SiO<sub>2</sub>(101) (α-cristobalite) terminated by 2.4 OH and 2.4 trimethylsilyloxy groups per nm², band of the O-H stretch of OH bonded to Si (3 modes per cell), in-plane cell area of 1.6 nm²; r2SCAN+rVV10 (remark: one of several forms of this termination); mean internuclear distance r of the bonds taking part in the stretch: 0.963 angstrom; Cartesian harmonic force constant k coupling the two atoms along their bond: 49.4 eV/Å²
(001) face of silicon (2×1 structure, rest of the surface covered with H), band of the antisymmetric Ge-H stretch of GeH3 bonded to Ge (2 modes per cell) at the reacting site after the step GeH4(g) → GeH3* + H* (at the two atoms of one dimer (bare Ge and bare Ge)), in-plane cell area of 2.4 nm²; r2SCAN+rVV10 (remark: the product may have lower forms); mean internuclear distance r of the bonds taking part in the stretch: 1.529 angstrom; Cartesian harmonic force constant k coupling the two atoms along their bond: 15.8 eV/Å²